| Compound | Symmetry | Case | Theory | Interatomic distance of the most elongated Sn-S neighbor pair at 0% strain in tension [Å] | Interatomic distance of the most elongated Sn-S neighbor pair at 1% strain in tension [Å] | Interatomic distance of the most elongated Sn-S neighbor pair at 2.5% strain in tension [Å] | Interatomic distance of the most elongated Sn-S neighbor pair at 5% strain in tension [Å] | Interatomic distance of the most elongated Sn-S neighbor pair at 7.5% strain in tension [Å] | Interatomic distance of the most elongated Sn-S neighbor pair at 8.8% strain in tension [Å] |
|---|---|---|---|---|---|---|---|---|---|
| SnS2 | P-3m1 | 1T polytype, in tension along [0001], other stresses relaxed | r2SCAN+rVV10 | 2.572 | 2.572 | 2.572 | 2.573 | 2.572 | 2.573 |